tetragonal SrHg3Ga (space group #107)
functional: HSEsol
V/N: 24.5 A^3/atom

monoclinic PbSn4O9 (space group #5)
functional: MACE-MPA-0 (machine-learned potential)
V/N: 16.1 A^3/atom